{"compound": "WSi7C8", "space_group": "#6", "system": "B substituting for C (site 2 of 8), 1 in 16", "method": "hybrid DFT (HSE06)", "DOS within ~0.4 eV of EF [states/eV per atom]": 0.128}
{"compound": "MgScNiCu", "space_group": "F-43m", "system": "Hf substituting for Sc, 1 in 8", "method": "DFT (r2SCAN)", "DOS within ~0.4 eV of EF [states/eV per atom]": 0.625}
{"compound": "PtFeNb14", "space_group": "#123", "system": "neutral Nb monovacancy (site 2 of 5), 32-atom cell", "method": "r2SCAN+rVV10", "DOS within ~0.4 eV of EF [states/eV per atom]": 0.888, "spin polarisation near the Fermi level [%]": -1.36, "cell spin magnetic moment [μ_B]": 3.542, "largest on-site spin moment [μ_B]": 2.554}
{"compound": "SnTaK2O6", "space_group": "#225", "method": "DFT-PBEsol", "DOS within ~0.4 eV of EF [states/eV per atom]": 0.500}
{"compound": "Ge4C", "space_group": "#166", "system": "Sb substituting for Ge (site 3 of 4), 1 in 24", "method": "vdW-DF3-opt1", "DOS within ~0.4 eV of EF [states/eV per atom]": 0.167}
{"compound": "Fe3O4", "space_group": "#141", "method": "r2SCAN+rVV10", "DOS within ~0.4 eV of EF [states/eV per atom]": 0.473, "spin polarisation near the Fermi level [%]": -99.90, "largest on-site spin moment [μ_B]": 3.962, "experiment": "Fe3O4 (Fd-3m): ordered moment = 3.6 μB (single crystal, for Fe, 298 K, B (octahedral) site, possibly 1.2% Ti, room temperature uncertain)"}
{"compound": "FeCo3PtNi3", "space_group": "P2/m", "system": "Cu substituting for Co (next to 2 Co, 2 Fe, 6 Ni and 2 Pt), 1 in 12", "method": "DFT (r2SCAN)", "DOS within ~0.4 eV of EF [states/eV per atom]": 0.835, "spin polarisation near the Fermi level [%]": -66.21, "cell spin magnetic moment [μ_B]": 42.56, "largest on-site spin moment [μ_B]": 3.087}
{"compound": "Sc2Sn3Bi", "space_group": "I41/amd", "system": "neutral Bi-on-Sc antisite, 24-atom cell", "method": "hybrid DFT (HSE06)", "DOS within ~0.4 eV of EF [states/eV per atom]": 0.410}
{"compound": "SrAg2Al5", "space_group": "Immm", "system": "Cd substituting for Ag, 1 in 8", "method": "DFT-PBEsol", "DOS within ~0.4 eV of EF [states/eV per atom]": 0.300}
{"compound": "Bi2NbCaO8", "space_group": "#65", "method": "vdW-DF-cx", "DOS within ~0.4 eV of EF [states/eV per atom]": 0.163}
{"compound": "FeB", "space_group": "#63", "system": "Au substituting for Fe, 1 in 12", "method": "HSEsol", "DOS within ~0.4 eV of EF [states/eV per atom]": 0.233, "spin polarisation near the Fermi level [%]": -18.61, "cell spin magnetic moment [μ_B]": 30.91, "largest on-site spin moment [μ_B]": 3.058}
{"compound": "AmOCl", "space_group": "#129", "system": "neutral Cu at an interstitial site, 24-atom cell", "method": "DFT (r2SCAN)", "remark": "doubtful: it relaxed to a cell whose proportions differ from the given one's by over 8%", "DOS within ~0.4 eV of EF [states/eV per atom]": 0.691, "spin polarisation near the Fermi level [%]": 100, "cell spin magnetic moment [μ_B]": 49, "largest on-site spin moment [μ_B]": 5.496}
{"compound": "Al2Ga2Mg", "space_group": "#139", "system": "neutral Mg-on-Al antisite defect, 45-atom cell", "method": "DFT-PBEsol", "remark": "doubtful", "DOS within ~0.4 eV of EF [states/eV per atom]": 0.288}
{"compound": "RuMnYC2", "space_group": "#119", "system": "neutral Mn monovacancy, 25-atom cell", "method": "DFT-PBEsol", "DOS within ~0.4 eV of EF [states/eV per atom]": 0.493, "cell spin magnetic moment [μ_B]": 0.000, "largest on-site spin moment [μ_B]": 0.000}
{"compound": "BiNiAu", "space_group": "#216", "system": "neutral Au-on-Bi antisite defect, 24-atom cell", "method": "LAK", "DOS within ~0.4 eV of EF [states/eV per atom]": 0.570}
{"compound": "ordered Zr0.4Ti0.6O", "space_group": "#12", "method": "DFT (r2SCAN)", "DOS within ~0.4 eV of EF [states/eV per atom]": 0.404, "TiO–ZrO mixing energy (C2/m endmembers as reference) [meV/atom]": 63.30}
{"compound": "Ag3Au12Mn", "space_group": "#123", "system": "Zn substituting for Ag (site 1 of 2), 1 in 6", "method": "DFT-PBEsol", "DOS within ~0.4 eV of EF [states/eV per atom]": 0.331, "spin polarisation near the Fermi level [%]": -11.71, "cell spin magnetic moment [μ_B]": 8.926, "largest on-site spin moment [μ_B]": 4.170}
{"compound": "ordered PtS0.6Se1.2Te0.2", "space_group": "#156", "system": "neutral S self-interstitial, 45-atom cell", "method": "HISS", "DOS within ~0.4 eV of EF [states/eV per atom]": 0.147}
{"compound": "MgCo6P4", "space_group": "P-6m2", "system": "Cl substituting for P (9-fold site), 1 in 12", "method": "DFT (r2SCAN)", "DOS within ~0.4 eV of EF [states/eV per atom]": 0.610}
{"compound": "NbTa2Hf3C6", "space_group": "#2", "system": "neutral Nb-on-Hf antisite defect (site 1 of 2), 24-atom cell", "method": "r2SCAN+D3(BJ)-ATM", "DOS within ~0.4 eV of EF [states/eV per atom]": 0.274}
{"compound": "Zn4Cu3La2Mg", "space_group": "#115", "method": "DFT (r2SCAN)", "DOS within ~0.4 eV of EF [states/eV per atom]": 0.688}
{"compound": "Mo5W2", "space_group": "#139", "system": "neutral Mo monovacancy (next to 4 Mo and 4 W), 35-atom cell", "method": "DFT-PBEsol", "DOS within ~0.4 eV of EF [states/eV per atom]": 0.593}
{"compound": "CuPdHf2", "space_group": "#123", "system": "Zr substituting for Hf, 1 in 16", "method": "DFT-PBEsol", "DOS within ~0.4 eV of EF [states/eV per atom]": 0.900}
{"compound": "Pt2Hf2Sc", "space_group": "#127", "system": "neutral Pt monovacancy, 30-atom cell", "method": "DFT (r2SCAN)", "DOS within ~0.4 eV of EF [states/eV per atom]": 0.942}